Simulation summary

Within r2SCAN+D3(BJ)-ATM, N substituting for S in Rb2TaSCl5 (space group I4mm) (1 in 4) is found to have a net spin moment of the cell of 1 μB and a largest spin moment on one atom of 0.647 μB.
Within GGA-PBEsol, the point defect As_{Al}^{×} (site 1 of 2) in Ga6Al2AsSb7 (space group P3m1) (48-atom cell) (remark: doubtful) is found to have a net spin moment of the cell of 0.217 μB and a largest spin moment on one atom of 0.022 μB.
Within HSE03, the point defect Y_{Np} in NaCl-type NpN (1 in 16) is found to have a net spin moment of the cell of 51.9 μB and a largest spin moment on one atom of 2.875 μB.
A neutral O vacancy (3-fold site) in AgCuFe2O4 (space group P-6m2) (32-atom cell) was studied in r2SCAN+rVV10, where its net spin moment of the cell equals 38 μB and its largest spin moment on one atom equals 4.049 μB.
The point defect Br_{O} (site 4 of 5) in α-SrSiO3 (space group C2/c) (1 in 18) was studied in r²SCAN, where its net spin moment of the cell equals 1 μB and its largest spin moment on one atom equals 0.124 μB.
Within r²SCAN, a neutral Ni vacancy (site 1 of 3) in CoNi2Al3 (space group P4/mmm) (48-atom cell) (remark: doubtful) is found to have a net spin moment of the cell of 4.681 μB.
Zn substituting for Nb in fergusonite LaNbO4 (space group C2/c) (1 in 4) was studied in PBEsol+SOC, where its net spin moment of the cell equals 2.981 μB, its largest spin moment on one atom equals 0.667 μB and its largest orbital moment on one atom, in size equals 0.013 μB.
A neutral Tl vacancy in RbTlS (space group C2/m) (36-atom cell) was studied in r2SCAN+D3(BJ), where its net spin moment of the cell equals 1 μB and its largest spin moment on one atom equals 0.107 μB.
The point defect V_{Li}^{×} (12-fold site) in Li7AuN2 (space group Cmmm) (40-atom cell) was studied in PBEsol+SOC, where its net spin moment of the cell equals 0.999 μB, its largest spin moment on one atom equals 0.312 μB and its largest orbital moment on one atom, in size equals 0.002 μB.
The point defect Cs_{Rb} in Rb2VF4 (space group I4/mmm) (1 in 8) was studied in TM, where its net spin moment of the cell equals 0.000 μB and its largest spin moment on one atom equals 2.629 μB.
Within r²SCAN, the point defect V_{Sr}^{×} in BaSrNCl (space group R3m) (28-atom cell) is found to have a net spin moment of the cell of 2 μB and a largest spin moment on one atom of 0.613 μB.
Within GGA-PBEsol, the point defect K_{Hg} (site 2 of 2) in Hg2Mo2O7 (space group P-1) (1 in 8) is found to have a net spin moment of the cell of 1 μB and a largest spin moment on one atom of 0.193 μB.
Sc substituting for W in Ba2WO5 (space group Pnma) (1 in 4) was studied in GGA-PBEsol, where its net spin moment of the cell equals 3 μB and its largest spin moment on one atom equals 0.740 μB.
Within DFT-LDA, a neutral O interstitial in NiSO4 (space group Cmcm) (48-atom cell) (remark: not the ground state) is found to have a net spin moment of the cell of 16 μB and a largest spin moment on one atom of 1.606 μB.
Within GGA-PBEsol, the point defect Y_{Sr} in layered perovskite Sr2TiO4 (1 in 10) (remark: doubtful) is found to have a net spin moment of the cell of 0.111 μB and a largest spin moment on one atom of 0.016 μB.
A neutral In vacancy (site 2 of 2) in In3AlN4 (space group Amm2) (32-atom cell) was studied in PBEsol+SOC, where its net spin moment of the cell equals 2.999 μB, its largest spin moment on one atom equals 0.478 μB and its largest orbital moment on one atom, in size equals 0.002 μB.